Calculated properties

Au6Sn5 (C2/c) by PET-OMat-S (machine-learned potential) => bulk modulus 71 GPa
tetragonal MnRh5Co2 (I4/mmm) by MACE-MPA-0 (machine-learned potential) => bulk modulus 213 GPa
MgAu5Sn (P4/mmm) by HSEsol => bulk modulus 111 GPa
TiRuCu (I4mm) by MACE-MPA-0 (machine-learned potential) => bulk modulus 144 GPa
monoclinic Zr8Ir5RhPd2 (Cm) by PET-OMat-S (machine-learned potential) => bulk modulus 163 GPa
orthorhombic TiCuAl (Imma) by EAM (force field) => bulk modulus 91 GPa
tetragonal Cs2AgSnBr5Cl (I4mm) by HSE06 => bulk modulus 23 GPa
cubic ordered Ge0.875Sn0.125 (P-43m) by LDA => bulk modulus 67 GPa